Calculated properties

According to DFT (r2SCAN), Al<sub>2</sub>PAs in #156 ((0001)-plane biaxial strain: -2.4%) (remark: without LO-TO splitting) has a highest-frequency Γ mode without LO–TO splitting of 440 cm⁻¹.